Computed values

[r2SCAN+rVV10] MoNb2Te6 in C2/m, #12: C44 = 25.8 GPa, C55 = 27.9 GPa, C66 = 21.1 GPa, C15 = 12.5 GPa, C25 = 4.1 GPa, C35 = 22.1 GPa
[r2SCAN+rVV10] C2H3MnN9O in P21/c, #14: formation energy relative to the convex hull = 230 meV/atom, cohesive energy per atom = 4.64 eV atom⁻¹, theoretical density = 2.39 g/cm³